Simulation summary

Compound  Space group  System  Functional  Result  expt.
CrRh2Zn  Fm-3m  -  DFT (PBE)  ρ 9.83 g/cm3; energy relative to the most stable decomposition products 6 meV/atom; energy of cohesion 4.40 eV per atom; DOS at E_F 0.42 per eV per atom  -
Sr2GaSbO6  I4/m, No. 87  -  r2SCAN meta-GGA  ρ 6.30 g/cm3; energy of cohesion 5.07 eV per atom  density 6.22 g/cm³ (tetragonal)
YPtGe2  Immm  -  r2SCAN meta-GGA  ρ 9.23 g/cm3; energy relative to the most stable decomposition products -9 meV/atom; energy of cohesion 5.33 eV per atom; DOS at E_F 0.27 per eV per atom  -
YNiGa  Pnma, No. 62  -  r2SCAN meta-GGA  ρ 6.75 g/cm3; energy relative to the most stable decomposition products -30 meV/atom; energy of cohesion 4.53 eV per atom; DOS at E_F 0.60 per eV per atom  -
Li2Mg2HgCd5  R-3m, No. 166  -  r2SCAN meta-GGA  ρ 6.83 g/cm3; energy relative to the most stable decomposition products 54 meV/atom; energy of cohesion 1.39 eV per atom; DOS at E_F 0.28 per eV per atom  -
RbHTe  P4/nmm, No. 129  -  r2SCAN+rVV10  ρ 3.83 g/cm3; energy of cohesion 2.50 eV per atom  -
TiVB4  Immm, No. 71  -  r2SCAN meta-GGA  ρ 4.84 g/cm3; energy relative to the most stable decomposition products 6 meV/atom; energy of cohesion 6.63 eV per atom; DOS at E_F 0.29 per eV per atom  -
Ti2AuIn  I4/mmm, No. 139  NM calculation  r2SCAN meta-GGA  ρ 9.56 g/cm3; energy of cohesion 4.13 eV per atom; DOS at E_F 1.151 per eV per atom  -
RuP3  Pnma  -  r2SCAN meta-GGA  ρ 5.16 g/cm3; energy relative to the most stable decomposition products 113 meV/atom; energy of cohesion 4.61 eV per atom; DOS at E_F 0.50 per eV per atom  -
TaRu2B2  P31  -  r2SCAN meta-GGA  ρ 11.98 g/cm3; energy relative to the most stable decomposition products 38 meV/atom; energy of cohesion 7.10 eV per atom; DOS at E_F 0.72 per eV per atom  -
NaZnPS4  I-4, No. 82  -  r2SCAN+rVV10  ρ 2.51 g/cm3; energy of cohesion 3.41 eV per atom  -
BaVO3F  Pnma, No. 62  -  r2SCAN meta-GGA  ρ 4.98 g/cm3; energy relative to the most stable decomposition products 38 meV/atom; energy of cohesion 5.83 eV per atom  -
TbRhH2  Fm-3m, No. 225  -  r2SCAN meta-GGA  ρ 9.47 g/cm3; DOS at E_F 0.528 per eV per atom  -
MgAuGa  Pnma, No. 62  -  r2SCAN meta-GGA  ρ 8.94 g/cm3; energy relative to the most stable decomposition products -30 meV/atom; energy of cohesion 3.10 eV per atom; DOS at E_F 0.30 per eV per atom  -
NbReO6  R3, No. 146  -  r2SCAN meta-GGA  ρ 5.70 g/cm3; energy relative to the most stable decomposition products 12 meV/atom; energy of cohesion 6.05 eV per atom  -
BiSbSeS2  P3m1, No. 156  -  r2SCAN+D4  ρ 5.89 g/cm3  -
Ho2Mo2C3  C2/m, No. 12  -  r2SCAN meta-GGA  ρ 9.03 g/cm3; energy relative to the most stable decomposition products 29 meV/atom; DOS at E_F 0.36 per eV per atom  -
Mn2ZnAs2  P-4m2, No. 115  -  r2SCAN+rVV10  ρ 5.46 g/cm3; energy relative to the most stable decomposition products 44 meV/atom; energy of cohesion 3.27 eV per atom  -
Co2TaAl  Fm-3m  -  r2SCAN meta-GGA  ρ 10.42 g/cm3; energy relative to the most stable decomposition products -102 meV/atom; energy of cohesion 5.75 eV per atom; DOS at E_F 0.19 per eV per atom  -
TlPaO3  Pm-3m  -  r2SCAN meta-GGA  ρ 9.57 g/cm3; energy of cohesion 6.34 eV per atom  -
Au2Ga2Sb  I4/mmm, No. 139  -  DFT (PBEsol)  ρ 11.26 g/cm3; DOS at E_F 0.35 per eV per atom  -
ThOs(CN)6  P312, No. 149  -  r2SCAN+rVV10  ρ 3.65 g/cm3; energy of cohesion 6.61 eV per atom  -
MoTcZn  P4/nmm, No. 129  NM calculation  r2SCAN meta-GGA  ρ 9.85 g/cm3; energy of cohesion 4.40 eV per atom; DOS at E_F 0.841 per eV per atom  -
Zr2BTe  P63/mmc, No. 194  -  r2SCAN meta-GGA  ρ 6.86 g/cm3; energy relative to the most stable decomposition products 8 meV/atom; energy of cohesion 5.90 eV per atom; DOS at E_F 0.53 per eV per atom  -